Computed values

gaseous Nb(NEt2) (name: (diethylamido)niobium) was studied in ωB97X-D3(BJ), where its ZPE correction equals 3.774 eV.
An Au_Hf center in monoclinic HfO2 (P21/c, monoclinic) (charge 0, spin 1/2, about C1 symmetry, nucleus: Hf with 7 O at 2.04 to 2.25 Å, 3.49 Å from the atom with the most spin) was studied in r2SCAN on HSE06 geometries (remark: this charge is never the stable one; the isotropic part lacks core polarization), where its ¹⁷⁷Hf Fermi contact hyperfine interaction equals -6.47 MHz and its ¹⁷⁷Hf dipolar HFC A_dip (A∥ = A_iso + 2A_dip) equals 0.36 MHz.
the conversion of H2O2 and GeF3(SnH3) to H2O and GeF3(OSnH3) in an aqueous medium (non-ionized species at 1 mol·L⁻¹ in pure water, solvent not modeled explicitly) was studied in DLPNO-CCSD(T)/CBS//B3LYP-D4 plus ωB97M-V/SMD solvation (remark: checked against only a few measurements), where its reaction free energy at 25 °C equals -337.5 kJ/mol.
The B_Si-V_O complex in quartz (SiO2) (P3221, trigonal) (M_tot = 1 μ_B at q = 0, M_tot = 0 μ_B at q = -1) was studied in r2SCAN (remark: the pair isn't bound at some charges; such values missed their lab check), where its reorganization energy in charge state 0, from the optimized geometry of charge state -1 equals 2.85 eV and its reorganization energy in charge state -1, from the optimized geometry of charge state 0 equals 1.69 eV.
Within HSE06 on r2SCAN geometries, an O atom (bonded to 3 In and 1 Zn at 1.93 to 2.45 Å) in low-density amorphous InGaZnO4 (5.24 g/cm³) (undefected host, quenched structure no. 1) (remark: such values missed their lab check; a learned potential made the glass) is found to have a ¹⁷O quadrupolar coupling constant C_Q of 3.77 MHz.
Within r2SCAN+rVV10, the reaction SiMe3(NMe2) → C5H14NSi* + H* (by C-H scission; SiMe3(NMe2) = (dimethylamino)trimethylsilane) on bare WC(0001), ending in W (cell footprint 0.88 nm²) (remark: this method missed its lab check on barriers; a lower, reacted state exists) is found to have an E_TS − E_IS, with the adsorbed state as initial state (IS) of 0.32 eV.
A C atom (in C2H6N; bonded to 3 H and N; one of 2 alike) of the adsorbed product of the step Hf(NMe2)4 → Hf(NMe2)3* + NMe2* on pristine GaAs(110) (adsorption density 0.74 nm⁻²) was studied in r2SCAN ΔSCF on r2SCAN+rVV10 geometries (remark: its lab check passed, but had no case like this; the product may have lower forms), where its C 1s core ionization energy (relative to the vacuum level of the surface with no adsorbate, calibrated using one experimental peak) equals 290.04 eV.
Within optB88-vdW//rev-vdW-DF2, the surface dissociation step C2H2(ad) → 2 CH(ad) on tungsten(110) (remark: not checked against measurements) is found to have a reaction energy at infinite separation of the adsorbed species of -0.21 eV.